vdW-DF2 gives Ta(NMe2)5 adsorbed on bare Pd(111) (adsorbed without dissociation, 0.95/nm²) (remark: the same calculation in r2SCAN+rVV10 missed its lab check; partly dissociated, with a bond stretched by over 18%) an adsorption energy (negative if bound) of -1.14 eV.

HSE06 on r2SCAN geometries predicts that a Ga atom (bonded to 4 O; 3.78 Å from the defect) at interstitial H (charge -1; as a hydroxyl; nearest metals Ga at 2.4 Å, Ga at 2.5 Å, Ga at 2.5 Å, Ga at 2.7 Å and Ga at 2.8 Å) in amorphous indium-gallium oxide (1:5 In:Ga) (remark: such values missed their lab check; a learned potential made the glass; metals trap two of the electrons, and in HSE06 such forms are almost never as stable as charge +1) has a ⁷¹Ga quadrupolar coupling constant C_Q of 26.5 MHz.

G0W0@ωB97X-D3(BJ)//ωB97X-D3(BJ) predicts that gaseous SeO2Cl (name: chlorodioxoselenium) (remark: not checked against measurements) has an ionization energy of occupied level 19, counted from the highest, degenerate levels grouped of 33.0 eV.

RPBE//r2SCAN+rVV10 predicts that the reaction Cl* + H* → HCl(g) (recombinative desorption) at two bonded surface atoms (In-Cl and P-H) on otherwise clean InP(111)A-2×2 (1.80 nm² cell) (remark: not checked against measurements) has a ΔE to the non-interacting products (reaction energy) of 1.03 eV, a reaction energy with products still adsorbed of 0.97 eV and a product desorption energy of 0.06 eV.

r2SCAN+rVV10 predicts that isopropanol adsorbed on clean Cu(100) (adsorbed without dissociation, 0.99/nm²) (remark: this method missed its lab check) has an adsorption energy (negative if bound) of -0.80 eV.

RPBE + harmonic transition-state theory on rescaled rev-vdW-DF2 geometries and vibrations gives N diffusion into the Mo(111) surface (θ_N = 5.8 nm⁻² (3 atoms/cell), least-bound adatom, IS: lowest on-surface minimum, FS: lowest subsurface minimum at depth ≤ 2.15 Å, rest of the adlayer still adsorbed) (remark: not checked against measurements) a log₁₀(k/s⁻¹) at 200 °C of -14.8, a log₁₀(k/s⁻¹) at 300 °C of -10.0 and a log₁₀(k/s⁻¹) at 400 °C of -6.7.

PBEsol gives ZrO<sub>2</sub> + 12.5 at.% Ga (cation basis), orthorhombic Pbca, antipolar, with 3.12% of O sites empty to balance the dopant charge (on a (111) polar-phase template at -2% epitaxial strain, in its own energetically favored orientation, one Zr<sub>28</sub>Ga<sub>4</sub>O<sub>62</sub> quasirandom configuration) (remark: not checked against measurements; the monoclinic phase is strongly distorted) an E<sub>rel</sub> (reference: monoclinic film) of 14.9 meV per formula unit.

rev-vdW-DF2 gives the band of the symmetric C-H stretch of CH3 bonded to C (one mode per cell) at the reacting site after the step O-H* + Hf(MeCp)2Me(OMe) → O-Hf(MeCp)Me(OMe)* + MeCpH on α-cristobalite SiO<sub>2</sub>(101) with a single-silanol density of 4.9 nm⁻² (1.6 nm² surface cell) (remark: such values missed their lab check in r2SCAN+rVV10; the product may have lower forms) a harmonic normal-mode frequency of 2937 cm⁻¹.

HSE06 on r2SCAN+rVV10 geometries predicts that a substrate-free Hf<sub>0.5</sub>Zr<sub>0.5</sub>O<sub>2</sub> film 6 cation layers thick, cut parallel to the (100) plane of the non-polar Pbcn crystal (Miller indices referred to a 4.9 × 5.7 × 5.2 Å cell, alternating Hf and Zr planes, 1 HF adsorbed per 30 Å² cell on each surface) (remark: this method missed its lab check; sensitive to the arrangement of H; the k-mesh can miss a band edge) has a mean bulk-based ionization potential (IP) of the top and bottom surfaces of 9.04 eV.

r2SCAN predicts that Pt at the Ga position (Pt<sub>Ga</sub>) in beta-gallium sesquioxide (-1 charge state, on the gallium site with 6 oxygen neighbors between 1.94 and 2.07 Å) has a Ga Bader charge (mean of 3 atoms, 3.3 Å from defect centre) of 1.91 e, a Ga Bader charge (mean of 2 atoms, 3.4 Å from defect centre) of 1.90 e, a Bader partial charge q on one gallium atom lying 3.5 Å from the defect center of 1.91 e, a Bader partial charge q on one oxygen atom lying 4.8 Å from the defect center of -1.30 e and a Bader partial charge q on one oxygen atom lying 5.0 Å from the defect center of -1.29 e.

r2SCAN gives an In atom (bonded to 6 O at 2.10 to 2.40 Å) in amorphous In-Zn oxide (In:Zn = 2:1) (defect-free, quenched sample 5) (remark: such values missed their lab check, which had only other elements; a learned potential made the glass) a nuclear quadrupole interaction constant C_Q(¹¹⁵In) of 116 MHz and an EFG asymmetry parameter η of 0.66.

r2SCAN gives Ta on Hf's site near the interface of monoclinic HfO2(001) on amorphous SiO2 (1.0 Å into the monoclinic HfO2 from interface 2, at a site bonded to 7 O) (remark: one site in one model; shallow levels aren't counted) a thermodynamically stable charge state at E<sub>F</sub> = E<sub>VBM</sub> of monoclinic HfO<sub>2</sub> of 1 e and a thermodynamically stable charge q with E<sub>F</sub> at E<sub>C</sub> of monoclinic HfO<sub>2</sub> of 0.00 e.

rev-vdW-DF2 gives solid In2(C7H17N2O)2(Me)4 (C7H17N2O has SMILES CN(C)CC([O-])CN(C)C) (molecular crystal, sp. gr. P-1, primitive cell with 1 formula unit, fully ordered model (real crystal disordered)) (remark: this method missed its lab check on differences between like compounds; melting and decomposition are ignored; this method overstates metal-organics' vapor pressures, on average over tenfold; a very soft mode may overstate the entropy and pressure; this functional's sublimation energies depend on the pseudopotentials) a log₁₀(P<sub>sat</sub>/Pa) at 150 °C of 0.2.

PBEsol + Kubo-Greenwood predicts that randomly placed Cu atoms on Ni sites in NiAl [Pm-3m] (6.1 per 100 lattice sites, or 12% of the Ni sites, atoms at rest, averaged over directions) has a residual (zero-temperature) resistivity of 3.8 μΩ-cm and a ratio of residual resistivity ρ<sub>0</sub> to defect content of 0.62 μΩ cm per % of sites.

r2SCAN predicts that a-In-Ga-Zn-O (In:Ga:Zn = 2:1:1) containing an O_i defect (remark: a learned potential made the glass; not checked against measurements, and a related check on crystals missed) has a width (standard deviation) of the distribution over sites of VBM-referenced (0/-2) transition levels of 0.19 eV.

r2SCAN gives C on N's site next to Hf on Al's site in wurtzite AlN [P63mc] (charge 0) (remark: such values missed their lab check, which had only other elements) an initial-state Al 2p core-level binding-energy shift relative to the perfect crystal, averaged over 3 atoms 2.4 Å from the defect center of -0.43 eV, an initial-state Al 2p core-level binding-energy shift relative to the perfect crystal, averaged over 3 atoms 3.9 Å from the defect center of 0.15 eV, an Al 2p XPS binding energy shift from the pristine host (initial-state approximation, one atom 4.0 Å away from the defect center) of 0.00 eV and an Al 2p XPS binding energy shift from the pristine host (initial-state approximation, one atom 5.9 Å away from the defect center) of 0.25 eV.